Calculated properties

According to PBEsol, Ge8S3Se4Te (Cm) has an a-axis length of 6.757 Å, a lattice constant b of 3.890 Å and a unit-cell parameter c of 26.12 Å.
According to r2SCAN, Bi4SO3Te2 (C222) has an average bond length from S to its 4 closest atoms of 2.592 Å.
At the GAM level, the (100) facet of VCoS3 (P21/m) (17.5 Å film) shows an electron work function of 5.61 eV.
According to MACE-MPA-0 (machine-learned potential), Rh3Si (I4/mcm) (remark: without LO-TO splitting) has a maximum zone-center phonon frequency (no LO-TO splitting) of 365 1/cm.
According to r2SCAN, Ti substituting for Ca in cubic antiperovskite Ca3GeO (Pm-3m) (1 in 24) (remark: doubtful) has a substitutional energy of 1.91 eV.
At the PBEsol level, the (100) facet of Na5BrI4 (I4/mmm) (9.0 Å film) shows an electron affinity (EA) of 2.42 eV.
At the r²SCAN+rVV10 level, Ta2AlO6 (P42/mnm) shows a V/N of 10.6 Å³/atom.
At the LDA level, the (100) surface of Ag3AsSe4 (Pmn21) (4.0 Å film) shows a calculated band gap of 0.39 eV.